Simulation summary

Rb₅K₅Cd₃O₈ [Cm]
functional: DD-r²SCANH with spin-orbit coupling
theoretical band gap Eg: 3.55 eV

Zr2Ir [Fd-3m]
functional: r²SCAN
net magnetization: 0.00 μ_B/atom

Li₇Pr₂C [C2/m]
functional: r²SCAN+rVV10
remark: 4f moments left out
net magnetization: 0.00 μ_B/atom

SrNi₄Si₄ [I4/m]
functional: r²SCAN
density: 5.50 g/cm³
energy above the convex hull of competing phases: 41 meV atom⁻¹
cohesive energy: 4.84 eV atom⁻¹
D(EF): 0.33 per eV per atom

Ba₂Mn₃CoAs₄ [C2/m]
functional: r²SCAN
density: 5.83 g/cm³
cohesive energy: 3.86 eV atom⁻¹
D(EF): 0.12 per eV per atom

VO₂F [C2]
functional: r²SCAN+rVV10
net magnetization: 0.00 μ_B/atom

K₂PdO₂ [Immm]
functional: r²SCAN+rVV10
E_f: -1.23 eV atom⁻¹

K₂VBr₂F₄ [I4/mmm]
functional: r²SCAN
theoretical minimum direct band gap: 0.87 eV